Calculated properties

When Sn2SbSe (P4mm) is calculated with r2SCAN+rVV10, the absorption cross section per unit volume of a small sphere in water from 400 to 700 nm is 12 μm²/μm³ and the absorption cross section per unit volume of a small sphere in water from 700 to 1350 nm is 2.9 μm²/μm³.

When TaCuAl (Amm2) is calculated with r2SCAN, the absorption cross section per unit volume of a small sphere in water from 400 to 700 nm is 16 μm²/μm³ and the absorption cross section per unit volume of a small sphere in water from 700 to 1350 nm is 4.1 μm²/μm³.

When As2SrZn (#139) is calculated with r2SCAN, the absorption cross section per unit volume of a small sphere in water from 400 to 700 nm is 13 μm²/μm³ and the absorption cross section per unit volume of a small sphere in water from 700 to 1350 nm is 11 μm²/μm³.

We ran r2SCAN on EuO6PdTe (#149) and found that its absorption cross section per unit volume of a small sphere in water from 400 to 700 nm is 3.6 μm²/μm³ and its absorption cross section per unit volume of a small sphere in water from 700 to 1350 nm is 2.6 μm²/μm³.

We ran r2SCAN on AsAuSb (#198) and found that its absorption cross section per unit volume of a small sphere in water from 400 to 700 nm is 11 μm²/μm³ and its absorption cross section per unit volume of a small sphere in water from 700 to 1350 nm is 4.7 μm²/μm³.

We ran r2SCAN on La2PPd2Pt6 (#38) and found that its absorption cross section per unit volume of a small sphere in water from 400 to 700 nm is 15 μm²/μm³ and its absorption cross section per unit volume of a small sphere in water from 700 to 1350 nm is 4.2 μm²/μm³.

When AlFeMnNi (#216) is calculated with r2SCAN, the absorption cross section per unit volume of a small sphere in water from 400 to 700 nm is 12 μm²/μm³ and the absorption cross section per unit volume of a small sphere in water from 700 to 1350 nm is 4.7 μm²/μm³.

We ran r2SCAN on Au2BiP2 (Cmcm) and found that its absorption cross section per unit volume of a small sphere in water from 400 to 700 nm is 20 μm²/μm³ and its absorption cross section per unit volume of a small sphere in water from 700 to 1350 nm is 6.2 μm²/μm³.

When Ag9ZnIn2 (P4/mmm) is calculated with r2SCAN, the absorption cross section per unit volume of a small sphere in water from 400 to 700 nm is 22 μm²/μm³ and the absorption cross section per unit volume of a small sphere in water from 700 to 1350 nm is 1.6 μm²/μm³.

We ran r2SCAN on Ag6GaZn6 (#191) and found that its absorption cross section per unit volume of a small sphere in water from 400 to 700 nm is 11 μm²/μm³ and its absorption cross section per unit volume of a small sphere in water from 700 to 1350 nm is 2.4 μm²/μm³.

We ran r2SCAN on SrMg2Al9 (R-3m) and found that its absorption cross section per unit volume of a small sphere in water from 400 to 700 nm is 7.6 μm²/μm³ and its absorption cross section per unit volume of a small sphere in water from 700 to 1350 nm is 2.0 μm²/μm³.

When LaRuSc2 (#123) is calculated with r2SCAN, the absorption cross section per unit volume of a small sphere in water from 400 to 700 nm is 18 μm²/μm³ and the absorption cross section per unit volume of a small sphere in water from 700 to 1350 nm is 4.6 μm²/μm³.

We ran r2SCAN on Ti4WIr3 (P4/mmm) and found that its absorption cross section per unit volume of a small sphere in water from 400 to 700 nm is 11 μm²/μm³ and its absorption cross section per unit volume of a small sphere in water from 700 to 1350 nm is 4.0 μm²/μm³.

We ran r2SCAN on Ca3MgPt8 (#160) and found that its absorption cross section per unit volume of a small sphere in water from 400 to 700 nm is 18 μm²/μm³ and its absorption cross section per unit volume of a small sphere in water from 700 to 1350 nm is 5.0 μm²/μm³.

We ran r2SCAN on CNSe2Y4 (#10) and found that its absorption cross section per unit volume of a small sphere in water from 400 to 700 nm is 10 μm²/μm³ and its absorption cross section per unit volume of a small sphere in water from 700 to 1350 nm is 13 μm²/μm³.

We ran r2SCAN+rVV10 on Bi2Sn2Sr (#11) and found that its absorption cross section per unit volume of a small sphere in water from 400 to 700 nm is 11 μm²/μm³ and its absorption cross section per unit volume of a small sphere in water from 700 to 1350 nm is 3.1 μm²/μm³.